DFT results

When Co<sub>3</sub>NiB<sub>4</sub> in Cm is calculated with SevenNet-l3i5 (machine-learned potential), the formation energy is -0.35 eV/atom.

We ran r2SCAN+SOC on Pt<sub>2</sub>AuZn<sub>6</sub> in C2/m (remark: doubtful: it includes the strain energy of another functional's geometry) and found that its formation energy is -0.35 eV/atom.